optB88-vdW gives a neutral vacant S site (site 3 of 3) in trigonal Nb1 S3 Se1 W1 (space group P3m1) (24-atom simulation cell, with respect to the elemental phases) (remark: doubtful: it includes the strain energy of another functional's geometry) a formation energy of 3.77 eV.
PBE+D3(BJ) predicts that Sb4Se3S3 (space group Pmn21) has a density of 5.442 g/cm³, a mean distance to the nearest neighbour of 2.601 Å, a lattice constant a of 3.917 Å, a lattice constant b of 11.48 Å, a lattice constant c of 11.13 Å and a mean distance from Se to its nearest neighbour of 2.695 Å.
PBE gives the (11-20) surface of HfVN2 (space group P-6m2) (8.8 Å film) (remark: doubtful: it includes the strain energy of another functional's geometry) a surface energy of 2.05 J/m2.
LDA predicts that a neutral vacant Ca site in tetragonal Ca1 Li2 O4 Si1 (space group I4̄2m) (32-atom simulation cell, with respect to the elemental phases) (remark: doubtful: it includes the strain energy of another functional's geometry) has a formation energy of 9.92 eV.
HSE06@PBE gives a neutral In antisite on the Ga site in rhombohedral Al2 Ga1 In1 O6 (space group R3) (40-atom simulation cell) a computed widest gap near the Fermi level of 4.914 eV and a computed gap between filled and empty levels of 4.914 eV.
HSE06 gives a neutral vacant Li site in rock-salt LiF (54-atom simulation cell) a computed widest gap near the Fermi level of 10.76 eV, a computed gap between filled and empty levels of 0.000 eV, a net spin moment of the cell of 1 μB and a largest spin moment on one atom of 0.108 μB. In the lab, undoped LiF (rock salt, Fm-3m) shows a band gap of 13.7 eV (mostly low-temperature values).
PW91 gives the L12 Ni₃Fe (111) surface (space group Pm3̄m) (4.0 Å thin film) (remark: doubtful: it includes the strain energy of another functional's geometry) a surface energy of 1.96 J/m2.
r2SCAN gives a Si-on-Al substitution in V₂AlC MAX phase (1 out of 8) a density of states within about 0.4 eV of the Fermi level of 0.537 states/eV per atom.
RPBE predicts that the (001) surface of B20 MnSi (space group P213) (6.8 Å film) (remark: doubtful: it includes the strain energy of another functional's geometry) has a surface energy of 1.88 J/m2.
optB86b-vdW predicts that a neutral Ti interstitial in zinc-blende TiC (space group F4̄3m) (Ti-rich environment, 54 atoms per supercell) (remark: doubtful: it includes the strain energy of another functional's geometry) has a formation energy of 1.15 eV.
LDA gives the antifluorite Li₂Te (111) surface (14.9 Å thin film) an ionization energy of 4.75 eV.
PBEsol gives an In-on-Zn substitution in tetragonal O8 Si1 Sn1 Zn4 (space group I4̄) (1 out of 8) a substitution energy of 0.80 eV.